ordered Ga0.875Al0.125As (F-43m), La-on-Ga substitution (LaGa), chemically ordered alloy, 4a site, 4 As neighbors, mean bond length 2.46 Å
functional: HSE06
shortest La–As bond length, q = 0: 2.77 Å
off-center displacement of La (charge state 0): 1.10 Å